crystal; symmetry; system; theory; result
FeAsO4; No. 152; neutral missing O atom (v_O); r2SCAN+rVV10; vacancy-induced Δμ_tot 0.00 Bohr magnetons
TaMo2Sn; P4/nmm; no spin; r²SCAN; "ρ 11.58 g cm⁻³; E_coh 5.57 eV atom⁻¹; DOS at EF 0.678 per eV per atom"
AlTi3O6; No. 148; -; r²SCAN; "G-modulus 70 GPa; Young's modulus 188 GPa"
NH4C2HO4N6; No. 14; -; r2SCAN+rVV10; "hole polaron level above the VBM 1.13 eV; EST(h⁺) 0.50 eV"
Mg5Sn2Se3I8; No. 164; -; DD-RSH-CAM with spin-orbit coupling; computed DD-RSH-CAM Eg(min. direct) − Eg(fundamental) 0.00 eV
ScNbFe3Ni; No. 160; (11-20) facet; r²SCAN; surface energy 2.3 J/m2
Ga2MoO6; No. 136; -; r2SCAN+rVV10; "G-modulus 103 GPa; Young's modulus 268 GPa"
Sn2O(SO4); No. 114; -; r²SCAN; r2SCAN electronic dielectric constant 3.51